Simulation summary

r2SCAN+rVV10 predicts that a top Al atom (originally bonded to 3 O and 3 F) carrying 2 Me2amd (the surface has 2 F fewer; Me2amd = N,N'-dimethylacetamidinate) on fluorinated α-Al2O3(0001), θ(F) = 15.3 nm⁻² (periodic surface cell, 1.37 nm² in area) has an atomic charge of Al from Bader analysis of 2.56 e, a total Bader charge of the ligands of -1.59 e, an outward movement of the Al atom of 2.71 Å, a shortest Al–surface bond length of 1.77 Å and a N_b(Al–surface), remaining of 1. LAK predicts that the N site occupied by Al in a stack of amorphous Al2O3 between two TiN(001) contacts (1.8 Å from the outermost electrode layer at interface 1, site with 1 Al + 5 Ti nearest neighbours, areal density 8.6×10¹³ cm⁻²) (remark: one site in one model; the defect moves or rebonds away from this site; unstable Bader basins) has a net atomic charge of Al from Bader analysis of 1.13 e. r2SCAN+rVV10 gives a top Al atom (originally bonded to 5 F) carrying 2 I (the surface has 2 F fewer) on amorphous AlF3 (1.39 nm² cell) (remark: one site of one small amorphous model) an atomic charge of Al from Bader analysis of 2.49 e, a total Bader charge of the ligands of -1.43 e, an outward movement of the Al atom of 0.13 Å, a shortest Al–surface bond length of 1.82 Å and a N_b(Al–surface), remaining of 3. DFT-HSE06 predicts that Al on N's site in a stack of amorphous HfO2 between TiN(001) electrodes with 5.2 more O per nm² (0.7 Å from the outermost electrode layer at interface 1, site with 1 Hf + 5 Ti nearest neighbours, areal density 8.6×10¹³ cm⁻²) (remark: one site in one model; the defect moves or rebonds away from this site; includes another atom's leaving its site) has a net atomic charge of Al from Bader analysis of 2.01 e.